Relaxed structures from a DFT study of interstitial O near the interface of HfO2/SiO2 on Si(110)

They can include metastable forms and reference structures, such as a clean host or a free molecule. Learned potentials proposed many of the starting structures, and made any amorphous part.

A periodic cell (H4Hf34O131Si122), relaxed in HSE06:
291
Lattice="10.8885 0 0 0 11.549 0 -0.6497 0.8591 35.8661" pbc="T T T"
Si 2.394 5.855 0.186
Si 8.018 5.997 0.296
Si 1.171 7.91 0.33
Si 6.709 7.972 0.269
Si 2.545 9.86 0.253
Si 7.897 10.038 0.34
Si 6.761 3.961 0.365
Si 6.495 0.381 0.526
Si 8.104 2.046 0.526
Si 2.584 2.137 0.474
Si 1.233 0.223 0.568
Si 1.106 3.942 0.55
Si 3.922 5.96 2.088
Si 5.3 7.904 2.187
Si 3.885 9.797 2.226
Si 5.347 4.065 2.281
Si 9.334 5.978 2.285
Si 10.716 7.917 2.29
Si 9.324 9.854 2.268
Si 5.174 0.205 2.401
Si 9.435 2.096 2.427
Si 3.926 2.177 2.383
Si 10.764 0.168 2.457
Si 10.691 4.054 2.455
Si 2.585 5.984 4.114
Si 6.633 0.183 4.238
Si 6.653 4.068 4.231
Si 7.999 5.992 4.213
Si 1.184 7.889 4.209
Si 6.611 7.89 4.162
Si 2.563 9.791 4.197
Si 7.986 9.806 4.206
Si 1.244 0.183 4.309
Si 7.978 2.116 4.261
Si 2.536 2.156 4.272
Si 1.202 4.087 4.314
Si 5.271 0.198 6.141
Si 5.278 4.059 6.136
Si 3.906 5.974 6.091
Si 9.35 5.982 6.138
Si 5.272 7.887 6.093
Si 10.727 7.888 6.143
Si 3.929 9.809 6.122
Si 9.354 9.81 6.133
Si 10.713 0.192 6.159
Si 3.926 2.134 6.159
Si 9.359 2.127 6.179
Si 10.714 4.064 6.224
Si 1.216 0.192 8.027
Si 7.981 5.978 8.041
Si 1.214 7.894 8.049
Si 6.611 7.89 8.017
Si 2.563 9.813 8.047
Si 7.969 9.811 8.047
Si 6.626 0.204 8.054
Si 2.562 2.13 8.075
Si 7.998 2.13 8.11
Si 1.193 4.044 8.149
Si 6.63 4.047 8.062
Si 2.565 5.958 8.057
Si 9.408 5.99 9.902
Si 5.245 7.891 9.93
Si 5.229 11.738 9.941
Si 10.688 11.726 9.866
Si 3.878 2.137 10.025
Si 9.388 2.112 10.031
Si 5.299 4.027 10.004
Si 3.922 5.942 10.004
Si -0.151 7.915 9.955
Si 3.887 9.816 10.002
Si 9.342 9.813 9.957
Si -0.169 4.068 10.092
Si 6.842 4.008 11.806
Si 8.079 5.986 11.789
Si 6.688 7.86 11.763
Si 1.107 11.737 11.754
Si 6.604 11.721 11.813
Si 2.365 2.171 11.866
Si 1.235 7.884 11.855
Si 2.509 9.848 11.942
Si 8.012 9.806 11.906
Si 8.026 2 11.953
Si 2.567 5.972 11.952
Si 1.084 4.12 12.118
Si 5.365 4.077 13.532
Si 5.116 0.386 13.591
Si 3.833 2.32 13.617
Si 5.366 7.969 13.661
Si 4.071 9.879 13.725
Si -0.162 11.662 13.686
Si 4.066 5.984 13.779
Si 9.268 6.119 13.782
Si -0.081 7.843 13.761
Si 9.449 9.689 13.817
Si 9.034 1.654 14.095
Si -0.247 4.323 14.188
O 9.718 3.046 14.549
O 1.171 11.892 14.678
H 5.858 0.569 14.834
H 8.31 6.284 14.908
O 6.317 8.245 14.968
O 3.289 2.778 15.139
O 5.625 3.955 15.201
O 0.806 7.799 15.177
O 8.665 9.382 15.239
O 8.065 1.197 15.332
O 3.506 5.474 15.273
O 3.805 9.655 15.344
O 0.493 4.595 15.643
Si 4.102 4.038 15.846
Si 7.225 9.144 15.943
O 6.686 10.65 16.227
Si 1.22 11.519 16.236
O 0.404 10.131 16.346
Si 0.898 8.61 16.56
Si 7.497 0.443 16.658
Si 3.419 9.887 16.874
O 2.678 11.33 16.889
O 0.468 1.079 17.07
Si 0.014 4.644 17.178
O 2.387 8.666 17.186
O 7.236 8.365 17.339
O 4.034 3.945 17.436
O 9.505 5.454 17.374
O 6.475 1.359 17.54
O 8.717 11.575 17.636
O -0.07 8.037 17.692
O -0.32 3.249 17.905
O 1.171 5.356 18.054
O 4.498 9.899 18.077
Si 0.5 1.966 18.388
Si 8.705 5.751 18.722
O 7.114 5.853 18.658
O 1.96 2.299 19.012
Si 6.502 1.793 19.109
O 9.018 7.319 19.223
Hf 6.888 7.916 19.194
O 7.308 3.15 19.316
Si 10.498 8.032 19.252
Hf 3.661 3.733 19.359
Hf 9.125 11.162 19.498
O -0.152 1.114 19.644
Si 4.234 9.483 19.641
Si 1.309 5.624 19.66
O 4.807 7.917 19.668
O 5.001 2.069 19.753
O 2.893 5.634 19.917
O 7.718 9.63 19.865
O 7.261 0.621 19.98
O 0.639 7.063 20.023
O 10.38 9.478 19.966
O 9.039 4.944 20.085
O 2.744 9.791 20.128
O 0.622 4.43 20.488
O 5.048 4.768 20.494
Hf 7.026 4.543 20.705
O 5.232 10.154 20.715
O 6.711 6.707 21.01
Hf 1.618 1.474 21.069
O 3.006 2.965 21.136
Hf 4.486 6.631 21.403
O 9.029 11.294 21.538
Hf 6.912 10.762 21.595
O 3.179 12.042 21.791
Hf 10.119 4.653 21.936
Hf 4.601 2.111 21.98
O 3.109 7.974 22.032
O 0.727 11.217 21.973
O 6.407 3.061 22.056
O 9.556 7.465 22.112
Hf 2.499 10.003 22.134
Hf 9.996 9.445 22.236
O 8.101 5.032 22.509
O 7.792 9.21 22.586
O 5.664 12.013 22.628
O 9.454 2.879 22.705
O 1.018 2.177 22.819
O 3.408 5.584 22.801
Hf 7.743 7.121 22.811
O 0.962 8.799 22.94
O 0.524 5.565 23.002
O 5.621 7.396 23.1
Hf 10.145 0.887 23.239
Hf 1.793 6.993 23.456
O 3.766 2.898 23.721
Hf 7.581 2.904 23.755
O 3.796 10.024 23.755
O 8.243 0.981 23.897
O 9.802 10.5 23.895
O 5.988 4.683 24.451
Hf 4.022 4.844 24.533
Hf 4.891 8.49 24.611
O 6.289 10.128 24.631
Hf 4.971 11.677 24.576
Hf 1.918 2.304 24.735
O 6.058 1.87 24.807
O 8.341 6.711 24.752
O 3.342 7.119 24.837
O 0.208 1.157 25.007
O 3.134 0.783 25.255
O 2.097 4.283 25.268
O 0.7 6.813 25.366
Hf 8.281 10.543 25.412
O 7.954 3.518 25.652
Hf 7.153 5.445 26.015
O 5.871 7.086 25.997
O 9.681 9.195 25.99
Hf 9.803 7.323 26.117
O 8.911 12.023 26.476
O 4.511 9.231 26.587
O 5.247 11.809 26.636
Hf 6.447 2.346 26.748
O 3.902 5.416 26.654
Hf 1.762 5.681 26.804
O 1.608 2.06 26.884
O 7.364 9.874 27.086
Hf -0.087 12.079 27.051
O 4.415 2.568 27.211
O 8.59 6.135 27.328
Hf 3.254 0.808 27.411
O 6.238 4.274 27.413
O 1.741 10.841 27.376
Hf 4.461 7.343 27.455
O 0.152 4.685 27.575
O 2.448 7.546 27.608
Hf 5.709 10.213 27.912
O -0.126 7.427 27.985
Hf 1.124 9.044 28.272
Hf 4.407 4.194 28.429
O 6.841 1.615 28.51
O -0.414 1.769 28.482
O 2.467 4.563 28.475
O -0.485 10.465 28.489
Hf 1.045 3.058 28.702
O 5.335 8.512 28.935
Hf 9.774 5.684 28.984
O 4.91 6.072 29.027
O 4.289 11.442 29.014
O 2.637 1.84 29.267
O 8.259 4.633 29.735
O 8.069 11.3 29.695
Si 9.538 10.658 29.855
Si 7.322 1.158 29.97
O 0.197 4.348 30.138
O 1.751 8.963 30.076
O 4.686 3.301 30.325
O 9.263 9.194 30.378
Hf 4.108 1.145 30.589
O 8.336 2.205 30.634
O 9.73 6.754 30.648
Hf 5.363 7.236 30.633
O 6.033 0.912 30.902
O -0.438 11.506 30.876
O 7.225 7.59 31.018
Si 8.174 3.753 31.076
Si 8.788 7.919 31.215
O 3.994 8.401 31.387
Si 2.402 8.496 31.498
O 0.433 2.33 31.657
Si 0.054 3.91 31.709
Si 5.197 4.057 31.72
O 4.845 5.604 31.703
O 6.793 3.91 31.886
O 1.796 7.055 31.92
Si -0.209 0.911 32.14
O 9.393 4.093 32.113
O 3.302 11.788 32.131
O 1.104 4.674 32.666
O 1.998 9.528 32.659
O 4.429 3.125 32.827
O 8.975 8.319 32.771
O 9.292 1.112 32.939
Si 2.29 11.037 33.142
O 0.874 11.803 33.123
Si 1.29 6.207 33.185
O -0.177 6.629 33.681
Si 9.576 7.676 34.098
Si 8.962 1.15 34.511
Si 4.358 3.073 34.454
O 2.272 6.418 34.479
O 2.751 10.934 34.705
O 8.148 2.491 34.934
O 2.817 3.077 34.94
O 8.424 6.881 34.904
H 5.161 8.798 34.942
O 8.169 11.334 34.9
O 5.038 1.704 35.006
O 5.118 4.418 34.965
O 10.252 8.831 35.009
O -0.515 1.243 35.247
H -0.492 4.628 35.282

A periodic cell (H4Hf34O131Si122, charge -1, net moment 1 μB), relaxed in HSE06:
291
Lattice="10.8885 0 0 0 11.549 0 -0.6497 0.8591 35.8661" pbc="T T T"
Si 2.41 5.846 0.179
Si 2.559 9.852 0.25
Si 8.033 5.985 0.302
Si 1.185 7.9 0.326
Si 6.726 7.961 0.273
Si 7.913 10.028 0.343
Si 6.775 3.95 0.372
Si 6.508 0.372 0.522
Si 8.118 2.036 0.529
Si 2.6 2.125 0.476
Si 1.124 3.931 0.544
Si 1.246 0.213 0.568
Si 3.938 5.948 2.086
Si 5.318 7.891 2.191
Si 3.9 9.783 2.223
Si 5.363 4.053 2.287
Si 9.353 5.965 2.285
Si 10.736 7.903 2.288
Si 9.342 9.84 2.269
Si 5.191 0.19 2.396
Si 9.455 2.083 2.424
Si 3.943 2.163 2.383
Si 10.711 4.042 2.449
Si 10.783 0.154 2.46
Si 2.607 5.969 4.115
Si 6.655 0.167 4.23
Si 6.675 4.053 4.234
Si 8.02 5.977 4.214
Si 1.206 7.873 4.206
Si 6.631 7.874 4.166
Si 2.585 9.775 4.198
Si 8.008 9.79 4.208
Si 1.264 0.166 4.312
Si 2.556 2.14 4.271
Si 8 2.101 4.257
Si 1.222 4.072 4.306
Si 5.295 0.178 6.131
Si 5.303 4.043 6.141
Si 3.93 5.957 6.095
Si 9.375 5.967 6.136
Si 5.298 7.868 6.103
Si 10.756 7.871 6.139
Si 3.954 9.791 6.123
Si 9.376 9.788 6.137
Si 10.738 0.172 6.164
Si 3.951 2.116 6.154
Si 9.385 2.109 6.172
Si 10.739 4.048 6.215
Si 8.008 5.96 8.043
Si 1.245 7.877 8.043
Si 6.629 7.864 8.036
Si 1.247 11.719 8.032
Si 6.654 11.73 8.037
Si 2.591 2.111 8.069
Si 8.019 2.107 8.094
Si 1.223 4.025 8.133
Si 6.657 4.03 8.067
Si 2.595 5.938 8.065
Si 2.6 9.793 8.056
Si 7.993 9.785 8.053
Si 9.452 5.969 9.898
Si -0.117 7.901 9.944
Si -0.169 11.704 9.87
Si 5.269 11.724 9.925
Si 3.915 2.113 10.014
Si 9.419 2.093 10
Si 5.333 4.01 10.013
Si 3.927 5.902 10.036
Si 5.265 7.852 9.957
Si 3.928 9.8 10.017
Si 9.368 9.793 9.961
Si -0.137 4.035 10.067
Si 2.395 2.139 11.839
Si 6.895 3.993 11.82
Si 8.108 5.97 11.762
Si 6.725 7.845 11.795
Si 1.278 7.858 11.827
Si 1.134 11.709 11.764
Si 6.651 11.729 11.788
Si 8.093 1.995 11.939
Si 8.029 9.804 11.906
Si 2.542 5.903 11.982
Si 2.543 9.829 11.95
Si 1.037 4.015 12.123
Si 5.396 4.083 13.528
Si 5.167 0.4 13.559
Si 3.868 2.318 13.587
Si 5.385 7.98 13.683
Si 4.105 9.899 13.744
Si -0.151 11.682 13.701
Si 4.076 5.977 13.79
Si 0.015 7.885 13.755
Si 9.465 9.681 13.803
Si 9.175 1.831 14.056
Si 10.482 3.805 14.152
Si 9.774 6.008 14.542
O 1.184 11.842 14.691
H 5.96 0.632 14.764
H 8.316 6.242 14.761
O 1.025 8.202 15.049
O 6.353 8.323 14.958
O 3.336 2.746 15.114
O 5.651 3.947 15.19
O 8.731 9.336 15.245
O 3.516 5.44 15.271
O 8.217 1.441 15.364
O 3.905 9.717 15.374
O 0.231 3.643 15.665
Si 4.126 4.007 15.841
O -0.204 5.997 15.894
Si 7.266 9.229 15.93
O 6.835 10.786 16.126
Si 1.24 11.595 16.28
O 0.397 10.248 16.539
Si 7.608 0.588 16.625
Si 0.937 8.72 16.568
Si 3.457 9.962 16.888
O 2.729 11.408 16.872
Si -0.194 4.651 16.965
O 0.528 1.206 17.057
O 2.425 8.754 17.212
O 7.174 8.492 17.346
O 4.066 3.908 17.427
O 9.12 5.105 17.39
O 6.543 1.441 17.526
O -0.04 8.063 17.645
O 8.781 11.658 17.631
O 10.474 3.31 18.037
O 0.973 5.31 17.968
O 4.529 9.972 18.102
Si 0.459 2.064 18.392
Si 8.567 5.681 18.722
O 6.974 5.891 18.743
O 1.944 2.357 19.032
Si 6.515 1.83 19.11
O 8.971 7.288 19.087
Hf 6.864 7.947 19.181
Si 10.459 7.992 19.184
Hf 3.613 3.745 19.34
O 7.273 3.204 19.373
Si 1.186 5.545 19.545
Hf 9.161 11.174 19.479
O -0.122 1.103 19.638
Si 4.225 9.51 19.645
O 4.772 7.936 19.664
O 5.004 2.064 19.76
O 2.782 5.569 19.792
O 10.343 9.431 19.942
O 7.722 9.644 19.881
O 7.279 0.641 19.958
O 0.554 6.998 19.979
O 2.734 9.819 20.128
O 8.939 5.024 20.164
O 0.544 4.404 20.502
O 4.974 4.806 20.549
O 5.227 10.154 20.732
Hf 6.955 4.582 20.763
Hf 1.597 1.501 21.047
O 2.992 2.976 21.146
O 6.668 6.759 21.058
Hf 4.475 6.674 21.417
O 9.038 11.307 21.524
Hf 6.918 10.783 21.568
O 3.158 12.051 21.784
Hf 10.074 4.692 21.935
Hf 4.582 2.107 21.95
O 3.08 7.996 22.038
O 0.71 11.22 21.966
O 6.372 3.071 22.09
O 9.515 7.462 22.116
Hf 2.47 10.026 22.126
Hf 9.975 9.441 22.21
O 8.039 5.043 22.578
O 7.773 9.239 22.603
O 5.655 12.017 22.625
O 9.432 2.899 22.713
O 0.999 2.171 22.822
O 3.374 5.61 22.801
Hf 7.709 7.149 22.832
O 0.928 8.804 22.93
O 0.493 5.586 23.016
O 5.577 7.41 23.134
Hf 10.128 0.89 23.22
Hf 1.763 7.005 23.447
O 3.746 2.903 23.722
Hf 7.572 2.924 23.757
O 3.762 10.045 23.762
O 8.228 0.986 23.894
O 9.784 10.503 23.88
O 5.953 4.698 24.48
Hf 3.99 4.842 24.517
Hf 4.839 8.513 24.622
O 6.255 10.137 24.649
Hf 4.957 11.695 24.562
Hf 1.897 2.306 24.718
O 6.051 1.879 24.82
O 8.308 6.751 24.782
O 3.297 7.135 24.857
O 0.19 1.151 25.004
O 3.118 0.792 25.255
O 2.071 4.286 25.267
O 0.663 6.826 25.383
Hf 8.265 10.56 25.387
O 7.935 3.537 25.664
Hf 7.126 5.464 26.021
O 5.844 7.103 26.016
O 9.68 9.231 25.999
Hf 9.775 7.356 26.131
O 8.887 12.032 26.472
O 4.472 9.239 26.605
O 5.221 11.813 26.636
O 3.881 5.42 26.655
Hf 6.437 2.361 26.751
Hf 1.743 5.689 26.788
O 1.591 2.064 26.88
Hf -0.109 12.08 27.038
O 7.349 9.882 27.074
O 4.403 2.57 27.224
O 8.567 6.152 27.345
Hf 3.238 0.812 27.4
O 6.222 4.287 27.429
O 1.723 10.845 27.374
Hf 4.436 7.348 27.46
O 0.131 4.699 27.575
O 2.42 7.548 27.617
Hf 5.696 10.22 27.899
O -0.16 7.451 28.007
Hf 1.109 9.052 28.272
Hf 4.383 4.203 28.422
O 6.838 1.608 28.507
O -0.433 1.772 28.474
O 2.444 4.571 28.471
O -0.5 10.471 28.493
Hf 1.028 3.06 28.684
O 5.33 8.518 28.937
Hf 9.762 5.696 28.979
O 4.883 6.08 29.037
O 4.273 11.448 29.014
O 2.618 1.849 29.269
O 8.251 4.641 29.741
O 8.062 11.3 29.715
Si 9.533 10.663 29.861
Si 7.313 1.162 29.969
O 0.184 4.343 30.136
O 1.747 8.976 30.078
O 4.674 3.311 30.326
O 9.269 9.202 30.399
Hf 4.095 1.152 30.577
O 8.329 2.208 30.636
Hf 5.359 7.246 30.628
O 9.724 6.753 30.66
O 6.021 0.925 30.9
O -0.434 11.512 30.877
O 7.222 7.601 31.022
Si 8.17 3.757 31.077
Si 8.785 7.92 31.221
O 3.992 8.408 31.392
Si 2.4 8.502 31.493
O 0.434 2.332 31.671
Si 0.049 3.911 31.705
Si 5.194 4.064 31.716
O 4.848 5.613 31.709
O 6.788 3.912 31.889
O 1.797 7.058 31.915
Si -0.205 0.911 32.142
O 9.389 4.091 32.117
O 3.298 11.791 32.127
O 1.104 4.675 32.659
O 1.995 9.527 32.663
O 4.431 3.132 32.83
O 8.969 8.314 32.781
O 9.295 1.106 32.942
Si 2.291 11.037 33.139
O 0.874 11.8 33.129
Si 1.297 6.206 33.177
O -0.166 6.63 33.683
Si 9.583 7.67 34.101
Si 8.972 1.144 34.513
Si 4.371 3.067 34.453
O 2.283 6.411 34.471
O 2.761 10.932 34.701
O 8.156 2.484 34.934
O 2.831 3.064 34.942
O 8.439 6.866 34.909
H 5.178 8.786 34.947
O 8.184 11.325 34.903
O 5.057 1.698 35.001
O 5.129 4.411 34.973
O -0.629 8.825 35.013
O -0.507 1.241 35.253
H -0.469 4.614 35.272

A periodic cell (H4Hf34O131Si122, charge -2), relaxed in HSE06:
291
Lattice="10.8885 0 0 0 11.549 0 -0.6497 0.8591 35.8661" pbc="T T T"
Si 2.408 5.85 0.186
Si 8.03 5.989 0.308
Si 1.18 7.903 0.33
Si 6.723 7.965 0.28
Si 2.555 9.855 0.256
Si 7.912 10.033 0.35
Si 6.77 3.954 0.377
Si 6.505 0.375 0.526
Si 8.115 2.04 0.535
Si 2.6 2.129 0.482
Si 1.121 3.934 0.548
Si 1.242 0.218 0.573
Si 3.935 5.952 2.092
Si 5.315 7.896 2.197
Si 3.896 9.787 2.228
Si 5.36 4.056 2.292
Si 9.347 5.969 2.291
Si 10.73 7.907 2.291
Si 9.337 9.844 2.276
Si 5.189 0.194 2.4
Si 9.448 2.087 2.431
Si 3.939 2.167 2.39
Si 10.778 0.159 2.464
Si 10.706 4.045 2.453
Si 2.602 5.972 4.121
Si 6.649 0.171 4.239
Si 6.669 4.058 4.242
Si 8.018 5.981 4.224
Si 1.199 7.877 4.211
Si 6.626 7.877 4.175
Si 2.579 9.779 4.204
Si 8.004 9.793 4.217
Si 1.257 0.17 4.319
Si 2.551 2.144 4.279
Si 7.995 2.104 4.266
Si 1.215 4.076 4.312
Si 5.288 0.182 6.141
Si 3.924 5.96 6.102
Si 5.292 7.872 6.112
Si 10.75 7.873 6.146
Si 3.946 9.793 6.132
Si 9.371 9.792 6.148
Si 10.734 0.176 6.176
Si 3.944 2.121 6.165
Si 9.379 2.114 6.183
Si 5.298 4.046 6.152
Si 10.732 4.054 6.221
Si 9.365 5.971 6.152
Si 6.621 7.861 8.046
Si 1.245 11.725 8.045
Si 6.65 11.733 8.048
Si 2.585 2.122 8.084
Si 8.012 2.114 8.107
Si 1.209 4.033 8.143
Si 6.651 4.039 8.079
Si 2.587 5.941 8.071
Si 8.011 5.964 8.067
Si 1.234 7.878 8.053
Si 2.593 9.794 8.068
Si 7.986 9.784 8.064
Si -0.145 7.87 9.943
Si -0.18 11.707 9.879
Si 5.259 11.73 9.934
Si 3.923 2.133 10.023
Si 9.415 2.103 10.014
Si 5.353 4.025 10.045
Si 3.927 5.905 10.035
Si 9.37 5.972 9.973
Si 5.28 7.847 9.985
Si 3.934 9.791 10.023
Si 9.369 9.787 9.97
Si -0.166 4.064 10.067
Si 2.39 2.154 11.842
Si 6.958 4.107 11.819
Si 1.256 7.85 11.824
Si 6.786 7.755 11.783
Si 1.139 11.714 11.766
Si 6.659 11.739 11.786
Si 8.063 2.042 11.94
Si 2.531 9.819 11.944
Si 7.996 9.781 11.895
Si 2.534 5.903 11.98
Si 1.018 4.024 12.123
Si 8.341 5.997 12.053
Si 5.16 0.393 13.546
Si 5.423 4.09 13.509
Si 3.885 2.329 13.577
Si 5.407 7.976 13.642
Si 4.107 9.884 13.723
Si -0.17 11.665 13.687
Si 4.085 5.977 13.776
Si 0.007 7.869 13.765
Si 9.449 9.661 13.772
Si 9.176 1.837 14.038
Si 10.495 3.806 14.185
Si 9.797 5.997 14.551
O 1.152 11.801 14.704
H 5.941 0.616 14.762
O 6.344 8.322 14.95
H 8.387 6.242 14.963
O 1.026 8.259 15.043
O 3.357 2.752 15.113
O 5.668 3.958 15.183
O 8.725 9.355 15.236
O 3.531 5.451 15.271
O 8.217 1.434 15.357
O 3.902 9.711 15.36
O 0.263 3.602 15.692
Si 4.145 4.018 15.825
O -0.104 5.977 15.888
Si 7.262 9.225 15.909
O 6.825 10.778 16.14
Si 1.222 11.58 16.29
Si 7.602 0.585 16.606
Si 0.935 8.719 16.573
O 0.382 10.245 16.615
Si 3.455 9.957 16.867
O 2.721 11.4 16.867
Si -0.128 4.66 16.958
O 0.522 1.202 17.066
O 2.427 8.749 17.217
O 7.181 8.484 17.334
O 4.082 3.92 17.422
O 9.193 5.143 17.404
O 6.539 1.442 17.517
O -0.032 8.033 17.648
O 8.771 11.665 17.633
O 1.058 5.281 17.99
O 10.5 3.33 18.064
O 4.529 9.971 18.088
Si 0.464 2.067 18.391
Si 8.598 5.685 18.725
O 7.001 5.879 18.74
O 1.957 2.342 19.033
Si 6.518 1.827 19.095
O 8.976 7.294 19.11
Hf 6.874 7.941 19.156
Si 10.468 7.993 19.183
Hf 3.612 3.743 19.318
O 7.285 3.194 19.372
Hf 9.168 11.178 19.464
O -0.119 1.107 19.645
Si 1.217 5.556 19.563
Si 4.224 9.506 19.624
O 5.005 2.067 19.747
O 4.777 7.933 19.65
O 2.814 5.596 19.843
O 10.35 9.432 19.942
O 7.723 9.641 19.872
O 7.277 0.639 19.953
O 0.563 7 19.986
O 2.734 9.809 20.119
O 8.954 5.02 20.171
O 0.573 4.415 20.522
O 4.985 4.78 20.534
O 5.22 10.153 20.718
Hf 6.967 4.577 20.752
Hf 1.602 1.502 21.039
O 2.996 2.976 21.142
O 6.655 6.743 21.051
Hf 4.454 6.65 21.375
Hf 6.915 10.775 21.545
O 9.037 11.304 21.518
O 3.162 12.047 21.772
Hf 4.588 2.104 21.928
Hf 10.081 4.688 21.935
O 3.076 7.986 22.029
O 0.714 11.219 21.963
O 6.378 3.065 22.084
O 9.509 7.458 22.112
Hf 2.469 10.02 22.11
Hf 9.968 9.434 22.199
O 8.041 5.036 22.578
O 7.767 9.235 22.594
O 5.658 12.014 22.615
O 9.434 2.892 22.708
O 1 2.17 22.818
O 3.372 5.604 22.796
Hf 7.696 7.143 22.818
O 0.925 8.802 22.921
O 0.486 5.589 23.027
O 5.571 7.405 23.124
Hf 10.13 0.883 23.206
Hf 1.766 7.006 23.439
O 3.747 2.896 23.716
Hf 7.576 2.919 23.748
O 3.762 10.042 23.748
O 8.233 0.982 23.895
O 9.783 10.497 23.872
O 5.952 4.694 24.474
Hf 3.988 4.832 24.504
Hf 4.955 11.692 24.547
Hf 4.837 8.508 24.604
O 6.252 10.137 24.643
Hf 1.896 2.301 24.707
O 6.052 1.875 24.812
O 8.303 6.752 24.775
O 3.291 7.137 24.855
O 0.19 1.144 24.996
O 3.115 0.786 25.248
O 2.068 4.28 25.259
O 0.659 6.828 25.384
Hf 8.264 10.564 25.373
O 7.932 3.535 25.659
Hf 7.123 5.464 26.01
O 5.842 7.101 26.009
O 9.677 9.233 25.994
Hf 9.769 7.357 26.123
O 8.885 12.03 26.468
O 3.878 5.417 26.646
O 4.467 9.237 26.595
O 5.217 11.814 26.626
Hf 6.433 2.361 26.74
Hf 1.742 5.685 26.776
O 1.588 2.062 26.873
Hf -0.111 12.079 27.029
O 7.346 9.884 27.064
O 4.397 2.57 27.215
O 8.564 6.15 27.337
Hf 3.236 0.81 27.39
O 6.218 4.286 27.42
Hf 4.43 7.348 27.448
O 1.719 10.842 27.368
O 0.129 4.7 27.568
O 2.413 7.544 27.612
Hf 5.691 10.218 27.885
O -0.171 7.456 28.004
Hf 1.103 9.05 28.266
Hf 4.381 4.203 28.415
O 6.833 1.613 28.499
O -0.437 1.773 28.464
O 2.441 4.568 28.463
O -0.503 10.472 28.49
Hf 1.025 3.06 28.678
O 5.325 8.516 28.926
Hf 9.758 5.698 28.971
O 4.879 6.081 29.027
O 4.27 11.447 29.006
O 2.612 1.846 29.263
O 8.247 4.64 29.732
O 8.055 11.302 29.705
Si 9.527 10.665 29.856
Si 7.308 1.163 29.961
O 0.18 4.345 30.128
O 1.739 8.972 30.072
O 4.666 3.31 30.321
O 9.261 9.204 30.394
Hf 4.089 1.151 30.571
O 8.323 2.208 30.629
Hf 5.353 7.246 30.618
O 9.715 6.755 30.651
O 6.016 0.925 30.892
O -0.446 11.517 30.873
O 7.215 7.603 31.014
Si 8.165 3.757 31.069
Si 8.779 7.922 31.218
O 3.985 8.407 31.38
Si 2.392 8.501 31.489
O 0.426 2.334 31.662
Si 0.045 3.914 31.699
Si 5.186 4.063 31.713
O 4.842 5.613 31.698
O 6.782 3.914 31.878
O 1.791 7.059 31.912
Si -0.214 0.915 32.141
O 9.383 4.094 32.107
O 3.294 11.79 32.121
O 1.1 4.677 32.651
O 1.993 9.529 32.655
O 4.428 3.135 32.828
O 8.962 8.315 32.777
O 9.289 1.112 32.942
Si 2.287 11.039 33.138
O 0.87 11.802 33.117
Si 1.288 6.208 33.178
O -0.181 6.627 33.667
Si 9.576 7.672 34.1
Si 8.971 1.148 34.519
Si 4.37 3.071 34.457
O 2.271 6.417 34.468
O 2.753 10.935 34.698
O 8.157 2.489 34.937
O 2.829 3.068 34.942
O 8.431 6.872 34.907
H 5.182 8.791 34.948
O 8.183 11.329 34.905
O 5.057 1.701 34.997
O 5.13 4.415 34.968
O -0.625 8.825 35.002
O -0.5 1.243 35.243
H -0.463 4.619 35.268
